Computed values

Compound; Space group; System; Theory; Strain-induced change in total energy [meV atom⁻¹]; Average in-plane stress (tensile positive) [GPa]
Cr3Si; Pm-3n, cubic; under biaxial strain of -3% in the (111) plane; PET-OMAD-S (machine-learned potential); 32.63; -16.79